Calculated properties

Q: What does GGA-PBE give for Ba2EuNbO6 (Fm-3m)?
A: The atomic volume is 16 Å^3/atom.